PET-OMat, anharmonic (SCPH), static frequency at 300 K, on a structure that the potential relaxed and DFT didn't run on tetragonal Ba2Pt2BCl2 (I4/mmm), temperature: 300 finished: static ω(Γ) of the lowest optical branch at T = 300 K (SCPH, MLIP) = 30 cm-1
PET-OMat, anharmonic (SCPH), static frequency at 300 K, on a structure that the potential relaxed and DFT didn't run on tetragonal AcGaGe (I4_1md), temperature: 300 finished: static ω(Γ) of the lowest optical branch at T = 300 K (SCPH, MLIP) = 23 cm-1